Computed values

## Ga3NPSb [#156], pressurized to 6 GPa
TPSS results
remark: doubtful
density of states N(E) averaged over approximately EF ± 0.2 eV: 0.203 states/eV per atom

## Li3NbV2Co3Al3 [#44]
HSE06 results
mass density: 5.484 g/cc
nearest-neighbor distance averaged over all atoms: 2.452 angstrom
length of lattice vector a: 4.074 angstrom
b lattice parameter: 12.21 angstrom
c: 5.764 angstrom
average distance d_avg from Nb to the 8 nearest atoms: 2.536 angstrom